{"formula": "KNbTe₂ (10-11)", "sg": "#187", "xc": "r²SCAN+rVV10", "remark": "may be polar", "surface energy per unit area [J/m^2]": 0.5}
{"formula": "ZnAl₂SiN₄", "sg": "#31", "xc": "r²SCAN+rVV10", "shear modulus [GPa]": 129, "modulus of elasticity in tension [GPa]": 323}
{"formula": "NbGaSi", "sg": "Fdd2", "xc": "r²SCAN+rVV10", "volume [Å^3/atom]": 15}
{"formula": "TiGeO₄", "sg": "#109", "xc": "DFT-HSE06", "volume [Å^3/atom]": 10}
{"formula": "HgZrO3", "sg": "Pnma", "xc": "DFT-r2SCAN", "net magnetization [μB per atom]": 0.0}
{"formula": "OsIr₂", "sg": "#123", "xc": "r²SCAN+rVV10", "net magnetization [μB per atom]": 0.0}
{"formula": "Ba2RhZn", "sg": "P63/mmc", "xc": "r²SCAN+rVV10", "volume [Å^3/atom]": 35}
{"formula": "V₃Mn₅Si₁₆", "sg": "#139", "case": "As at infinite dilution", "xc": "DFT-r2SCAN", "solution energy of As relative to its pure element [eV]": 0.87, "solution energy of As at the solubility limit [eV]": 1.12, "ΔV_rel(As) [Å³]": 3.8, "enthalpy of solution at saturation relative to that from the pure element [eV]": 0.25}
{"formula": "La₄SiTe₃", "sg": "#65", "xc": "DFT-r2SCAN", "net magnetization [μB per atom]": 0.0}
{"formula": "Sc₃Ti₃C₄", "sg": "#12", "case": "O at infinite dilution", "xc": "DFT-r2SCAN", "C-site substitutional solution enthalpy of O [eV]": -6.53, "heat of solution of oxygen on the carbon sublattice at the solubility limit [eV]": 0.32, "ΔV per O-for-C substitution [Å³]": -3.1}
{"formula": "VNiPt", "sg": "#63", "xc": "DFT-r2SCAN", "bulk elastic modulus [GPa]": 236}
{"formula": "CuZn5S5Br", "sg": "Pmc21", "xc": "DFT-HSE06", "calculated minimum vertical gap between the valence and conduction bands [eV]": 2.14}
{"formula": "Li2GdScNb20O32", "sg": "P1", "xc": "DFT-r2SCAN", "remark": "the magnetic order is undecided", "net magnetization [μB per atom]": 0.1}
{"formula": "GaTiTeSeSCl", "sg": "#164", "xc": "r²SCAN+D4", "mass density [g/cm^3]": 4.31}
{"formula": "Ca₃B₂N₄", "sg": "#221", "lab value": "Ca3B2N4 (β, cubic, Im-3m): density 2.511 g/cm³ (calculated from X-ray cell)", "xc": "r²SCAN+rVV10", "mass density [g/cm^3]": 2.61, "ΔE vs. competing phases [meV per atom]": 24, "cohesive energy per atom [eV/atom]": 5.64}
{"formula": "CaNiGe (001)", "sg": "#129", "case": "spin polarization neglected", "xc": "DFT-r2SCAN", "workfunction [eV]": 2.1}
{"formula": "HoGa₃ (221)", "sg": "#221", "xc": "DFT-r2SCAN", "surface energy per unit area [J/m^2]": 0.9}
{"formula": "CoFeSi₂O₆", "sg": "#14", "xc": "r²SCAN+U", "bulk elastic modulus [GPa]": 107}
{"formula": "TbIrSi (101)", "sg": "#62", "xc": "DFT-PBEsol", "surface energy per unit area [J/m^2]": 1.4}
{"formula": "ScTaB₄", "sg": "#191", "case": "spin polarization neglected", "xc": "DFT-r2SCAN", "ΔE_f [eV/atom]": -0.9}
{"formula": "Sc7In3S12", "sg": "P-1", "xc": "r²SCAN+rVV10", "volume [Å^3/atom]": 22}
{"formula": "Sc₂Ir₃Al₉ (001)", "sg": "#15", "xc": "DFT-r2SCAN", "surface energy per unit area [J/m^2]": 1.9}
{"formula": "K₃Mo₄O₁₂", "sg": "#148", "xc": "r²SCAN+U", "volume [Å^3/atom]": 18}
{"formula": "Zn₈P₂SeS₃Br₂", "sg": "#81", "xc": "the study of doping limits (r²SCAN, against HSE06's band edges)", "p-type doping limit above the VBM [eV]": 1.13, "n-type pinning energy below the CBM [eV]": 1.10, "lower of the n-type and p-type doping limits [eV]": 1.10}